With Boltzmann equation in r2SCAN, we obtain for rhombohedral CaHf(BO3)2 in R-3, no. 148 a wave-like tunneling fraction of the lattice thermal conductivity at 300 K from the Boltzmann transport equation with r2SCAN of 3.53 %, a lattice thermal conductivity anisotropy ratio κ_max/κ_min at 300 K (BTE, r2SCAN) of 1.66, a lattice thermal conductivity along the least conductive direction at 300 K (BTE, r2SCAN) of 4.69 W/(m K), a mean ratio of phonon line width to phonon frequency at 300 K (DFT-BTE, r2SCAN) of 1.60 % and a lattice thermal conductivity (κxx + κyy + κzz)/3 at 300 K in r2SCAN of 6.74 W/(m K).

Calculations on rhombohedral Mg2TiO3 in R-3m, no. 166 with Boltzmann equation in r2SCAN yield a wave-like tunneling fraction of the lattice thermal conductivity at 300 K from the Boltzmann transport equation with r2SCAN of 2.00 %, a lattice thermal conductivity anisotropy ratio κ_max/κ_min at 300 K (BTE, r2SCAN) of 1.90, a lattice thermal conductivity along the least conductive direction at 300 K (BTE, r2SCAN) of 22.37 W/(m K), a mean ratio of phonon line width to phonon frequency at 300 K (DFT-BTE, r2SCAN) of 0.40 % and a lattice thermal conductivity (κxx + κyy + κzz)/3 at 300 K in r2SCAN of 35.9 W/(m K).

Calculations on rhombohedral BaPbHf2(BO3)4 in R32, no. 155 with Boltzmann equation in r2SCAN yield a wave-like tunneling fraction of the lattice thermal conductivity at 300 K from the Boltzmann transport equation with r2SCAN of 20.53 %, a lattice thermal conductivity anisotropy ratio κ_max/κ_min at 300 K (BTE, r2SCAN) of 1.19, a lattice thermal conductivity along the least conductive direction at 300 K (BTE, r2SCAN) of 1.61 W/(m K), an average frequency-normalised phonon broadening at 300 K at the r2SCAN level of 3.2 % and a mean κ_lat at T = 300 K obtained by solving the phonon Boltzmann equation with r2SCAN force constants of 1.81 W/(m K).

With Boltzmann equation in r2SCAN+rVV10, we obtain for monoclinic MgBe2Te3 in Cc, no. 9 a wave-like tunneling fraction of the lattice thermal conductivity at 300 K from the Boltzmann transport equation with r2SCAN of 0.72 %, a lattice thermal conductivity anisotropy ratio κ_max/κ_min at 300 K (BTE, r2SCAN) of 1.09, a lattice thermal conductivity along the least conductive direction at 300 K (BTE, r2SCAN) of 14.66 W/(m K), a mean ratio of phonon line width to phonon frequency at 300 K (DFT-BTE, r2SCAN) of 0.53 % and an average κ_lat (r2SCAN+vdW, 300 K) of 15.5 W/(m K).

With Boltzmann equation in r2SCAN, we obtain for orthorhombic ZrSn2O6 in Pbcn, no. 60 a wave-like tunneling fraction of the lattice thermal conductivity at 300 K from the Boltzmann transport equation with r2SCAN of 5.00 %, a lattice thermal conductivity anisotropy ratio κ_max/κ_min at 300 K (BTE, r2SCAN) of 1.24, a lattice thermal conductivity along the least conductive direction at 300 K (r2SCAN) of 11.0 W/(m K), a mean ratio of phonon line width to phonon frequency at 300 K (DFT-BTE, r2SCAN) of 1.10 % and a mean κ_lat at T = 300 K obtained by solving the phonon Boltzmann equation with r2SCAN force constants of 12.18 W/(m K).

With Boltzmann equation in r2SCAN, we obtain for orthorhombic BeSiN2 in Pna21 a wave-like tunneling fraction of the lattice thermal conductivity at 300 K from the Boltzmann transport equation with r2SCAN of 0.18 %, a lattice thermal conductivity anisotropy ratio κ_max/κ_min at 300 K (BTE, r2SCAN) of 1.05, a lattice thermal conductivity along the least conductive direction at 300 K (BTE, r2SCAN) of 144.67 W/(m K), a mean ratio of phonon line width to phonon frequency at 300 K (DFT-BTE, r2SCAN) of 0.16 %, a mean κ_lat at T = 300 K obtained by solving the phonon Boltzmann equation with r2SCAN force constants of 149.10 W/(m K) and a direction-averaged κL (r2SCAN, 300 K, 20 nm grains) of 21.6 W/(m K).

Calculations on tetragonal MgAl2SiN4 in I-42m, no. 121 with Boltzmann equation in r2SCAN yield a wave-like tunneling fraction of the lattice thermal conductivity at 300 K from the Boltzmann transport equation with r2SCAN of 0.15 %, a lattice thermal conductivity anisotropy κ_max/κ_min at 300 K (r2SCAN) of 1.1, a lattice thermal conductivity along the least conductive direction at 300 K (r2SCAN) of 118.84 W/(m K), an average frequency-normalised phonon broadening at 300 K at the r2SCAN level of 0.2 % and a mean κ_lat at T = 300 K obtained by solving the phonon Boltzmann equation with r2SCAN force constants of 123.40 W/(m K).

With Boltzmann equation in r2SCAN, we obtain for orthorhombic ThRu4As10P2 in Pmmm, no. 47 a wave-like tunneling fraction of the lattice thermal conductivity at 300 K from the Boltzmann transport equation with r2SCAN of 7.72 % and an average frequency-normalised phonon broadening at 300 K at the r2SCAN level of 0.7 %.

Calculations on Zn2SnGeAs4 in I-4 with Boltzmann equation in r2SCAN yield a wave-like tunneling fraction of the lattice thermal conductivity at 300 K from the Boltzmann transport equation with r2SCAN of 0.76 %, a lattice thermal conductivity anisotropy ratio κ_max/κ_min at 300 K (BTE, r2SCAN) of 1.05, a lattice thermal conductivity along the least conductive direction at 300 K (BTE, r2SCAN) of 15.52 W/(m K), a mean ratio of phonon line width to phonon frequency at 300 K (DFT-BTE, r2SCAN) of 0.87 % and a lattice thermal conductivity (κxx + κyy + κzz)/3 at 300 K in r2SCAN of 15.8 W/(m K).

Calculations on 9R-barium metasilicate with Boltzmann equation in r2SCAN yield a wave-like tunneling fraction of the lattice thermal conductivity at 300 K from the Boltzmann transport equation with r2SCAN of 15.28 %, a lattice thermal conductivity anisotropy ratio κ_max/κ_min at 300 K (BTE, r2SCAN) of 1.74, a lattice thermal conductivity along the least conductive direction at 300 K (r2SCAN) of 3.30 W/(m K), a mean ratio of phonon line width to phonon frequency at 300 K (DFT-BTE, r2SCAN) of 5.42 % and a mean κ_lat at T = 300 K obtained by solving the phonon Boltzmann equation with r2SCAN force constants of 4.16 W/(m K).

Calculations on h-boron nitride with Boltzmann equation in r2SCAN+rVV10 yield a wave-like tunneling fraction of the lattice thermal conductivity at 300 K from the Boltzmann transport equation with r2SCAN of 0.00 %, a lattice thermal conductivity anisotropy ratio κ_max/κ_min at 300 K (BTE, r2SCAN) of 44.33, a lattice thermal conductivity along the least conductive direction at 300 K (BTE, r2SCAN) of 6.65 W/(m K), a mean ratio of phonon line width to phonon frequency at 300 K (DFT-BTE, r2SCAN) of 0.50 % and an average κ_lat (r2SCAN+vdW, 300 K) of 198.6 W/(m K). Experiment gives BN (P63/mmc) a thermal conductivity of 60 W/(m K) (hexagonal, ceramic).

Calculations on monoclinic Cu2CdGeTeS3 in Cm, no. 8 with Boltzmann equation in r2SCAN yield a wave-like tunneling fraction of the lattice thermal conductivity at 300 K from the Boltzmann transport equation with r2SCAN of 2.54 %, a lattice thermal conductivity anisotropy ratio κ_max/κ_min at 300 K (BTE, r2SCAN) of 1.23, a lattice thermal conductivity along the least conductive direction at 300 K (BTE, r2SCAN) of 3.21 W/(m K), a mean ratio of phonon line width to phonon frequency at 300 K (DFT-BTE, r2SCAN) of 2.82 % and a lattice thermal conductivity (κxx + κyy + κzz)/3 at 300 K in r2SCAN of 3.59 W/(m K).

With Boltzmann equation in r2SCAN+rVV10, we obtain for monoclinic SbS2 in C2/m, no. 12 a wave-like tunneling fraction of the lattice thermal conductivity at 300 K from the Boltzmann transport equation with r2SCAN of 16.26 %, a mean ratio of phonon line width to phonon frequency at 300 K (DFT-BTE, r2SCAN) of 6.67 % and a mean κ_lat at T = 300 K obtained by solving the phonon Boltzmann equation with r2SCAN force constants of 1.78 W/(m K).

Calculations on orthorhombic NaSrLaZn3O6 in Pna21, no. 33 with Boltzmann equation in r2SCAN yield a wave-like tunneling fraction of the lattice thermal conductivity at 300 K from the Boltzmann transport equation with r2SCAN of 27.63 %, a lattice thermal conductivity anisotropy ratio κ_max/κ_min at 300 K (BTE, r2SCAN) of 1.32, a lattice thermal conductivity along the least conductive direction at 300 K (BTE, r2SCAN) of 1.91 W/(m K), an average frequency-normalised phonon broadening at 300 K at the r2SCAN level of 4.3 % and a lattice thermal conductivity (κxx + κyy + κzz)/3 at 300 K in r2SCAN of 2.19 W/(m K).

Calculations on Ba2SrAu2Al2O5 in I4/mmm with Boltzmann equation in r2SCAN yield a wave-like tunneling fraction of the lattice thermal conductivity at 300 K from the Boltzmann transport equation with r2SCAN of 11.00 %, an average frequency-normalised phonon broadening at 300 K at the r2SCAN level of 4.8 % and a mean κ_lat at T = 300 K obtained by solving the phonon Boltzmann equation with r2SCAN force constants of 2.40 W/(m K).

Calculations on orthorhombic ordered Sn0.5Ge0.5Se0.5S0.5 in Pmc21, no. 26 with Boltzmann equation in r2SCAN+rVV10 yield a wave-like tunneling fraction of the lattice thermal conductivity at 300 K from the Boltzmann transport equation with r2SCAN of 4.83 %, a lattice thermal conductivity anisotropy ratio κ_max/κ_min at 300 K (BTE, r2SCAN) of 3.23, a lattice thermal conductivity along the least conductive direction at 300 K (BTE, r2SCAN) of 1.03 W/(m K), a mean ratio of phonon line width to phonon frequency at 300 K (DFT-BTE, r2SCAN) of 2.46 % and a mean κ_lat at T = 300 K obtained by solving the phonon Boltzmann equation with r2SCAN force constants of 1.92 W/(m K).

With Boltzmann equation in r2SCAN, we obtain for orthorhombic ScSbO4 in P21212, no. 18 a wave-like tunneling fraction of the lattice thermal conductivity at 300 K from the Boltzmann transport equation with r2SCAN of 1.61 %, a lattice thermal conductivity anisotropy ratio κ_max/κ_min at 300 K (BTE, r2SCAN) of 1.58, a lattice thermal conductivity along the least conductive direction at 300 K (BTE, r2SCAN) of 12.81 W/(m K), a mean ratio of phonon line width to phonon frequency at 300 K (DFT-BTE, r2SCAN) of 0.91 % and a lattice thermal conductivity (κxx + κyy + κzz)/3 at 300 K in r2SCAN of 16.6 W/(m K).

Calculations on rhombohedral ordered PbAs0.25P0.75 in R-3, no. 148 with Boltzmann equation in r2SCAN+rVV10 yield a wave-like tunneling fraction of the lattice thermal conductivity at 300 K from the Boltzmann transport equation with r2SCAN of 2.35 %, a lattice thermal conductivity anisotropy ratio κ_max/κ_min at 300 K (BTE, r2SCAN) of 1.20, a lattice thermal conductivity along the least conductive direction at 300 K (BTE, r2SCAN) of 1.53 W/(m K), a mean ratio of phonon line width to phonon frequency at 300 K (DFT-BTE, r2SCAN) of 1.16 % and a mean κ_lat at T = 300 K obtained by solving the phonon Boltzmann equation with r2SCAN force constants of 1.74 W/(m K).

Calculations on orthorhombic CrZrV2O6 in Ibca, no. 73 with Boltzmann equation in r2SCAN yield a wave-like tunneling fraction of the lattice thermal conductivity at 300 K from the Boltzmann transport equation with r2SCAN of 12.01 % and a mean ratio of phonon line width to phonon frequency at 300 K (DFT-BTE, r2SCAN) of 1.94 %.

Calculations on Be4O3(SeO4) in P1 with Boltzmann equation in r2SCAN yield a wave-like tunneling fraction of the lattice thermal conductivity at 300 K from the Boltzmann transport equation with r2SCAN of 8.53 %, a lattice thermal conductivity anisotropy ratio κ_max/κ_min at 300 K (BTE, r2SCAN) of 3.50, a lattice thermal conductivity along the least conductive direction at 300 K (BTE, r2SCAN) of 2.66 W/(m K), a mean ratio of phonon line width to phonon frequency at 300 K (DFT-BTE, r2SCAN) of 1.58 % and a lattice thermal conductivity (κxx + κyy + κzz)/3 at 300 K in r2SCAN of 6.9 W/(m K).

Calculations on trigonal Zn4Ta2O9 in P-3c1, no. 165 with Boltzmann equation in r2SCAN yield a wave-like tunneling fraction of the lattice thermal conductivity at 300 K from the Boltzmann transport equation with r2SCAN of 22.86 %, a lattice thermal conductivity anisotropy ratio κ_max/κ_min at 300 K (BTE, r2SCAN) of 1.09, a lattice thermal conductivity along the least conductive direction at 300 K (r2SCAN) of 2.80 W/(m K), a mean ratio of phonon line width to phonon frequency at 300 K (DFT-BTE, r2SCAN) of 4.45 % and a mean κ_lat at T = 300 K obtained by solving the phonon Boltzmann equation with r2SCAN force constants of 2.92 W/(m K).

With Boltzmann equation in r2SCAN, we obtain for monoclinic YFe3RhAs12 in P2/c, no. 13 a wave-like tunneling fraction of the lattice thermal conductivity at 300 K from the Boltzmann transport equation with r2SCAN of 18.28 %, a lattice thermal conductivity anisotropy ratio κ_max/κ_min at 300 K (BTE, r2SCAN) of 1.05, a lattice thermal conductivity along the least conductive direction at 300 K (BTE, r2SCAN) of 1.93 W/(m K), a mean ratio of phonon line width to phonon frequency at 300 K (DFT-BTE, r2SCAN) of 1.57 % and a lattice thermal conductivity (κxx + κyy + κzz)/3 at 300 K in r2SCAN of 1.98 W/(m K).

Calculations on OsSb2 in Pnnm with Boltzmann equation in r2SCAN yield a wave-like tunneling fraction of the lattice thermal conductivity at 300 K from the Boltzmann transport equation with r2SCAN of 0.31 %, a lattice thermal conductivity anisotropy ratio κ_max/κ_min at 300 K (BTE, r2SCAN) of 1.10, a lattice thermal conductivity along the least conductive direction at 300 K (BTE, r2SCAN) of 24.55 W/(m K), an average frequency-normalised phonon broadening at 300 K at the r2SCAN level of 0.3 % and a mean κ_lat at T = 300 K obtained by solving the phonon Boltzmann equation with r2SCAN force constants of 25.49 W/(m K).

With Boltzmann equation in r2SCAN, we obtain for ZrSn3O8 in P2 a wave-like tunneling fraction of the lattice thermal conductivity at 300 K from the Boltzmann transport equation with r2SCAN of 2.00 %, a lattice thermal conductivity anisotropy ratio κ_max/κ_min at 300 K (BTE, r2SCAN) of 1.31, a lattice thermal conductivity along the least conductive direction at 300 K (BTE, r2SCAN) of 13.35 W/(m K), a mean ratio of phonon line width to phonon frequency at 300 K (DFT-BTE, r2SCAN) of 1.00 % and a lattice thermal conductivity (κxx + κyy + κzz)/3 at 300 K in r2SCAN of 15.7 W/(m K).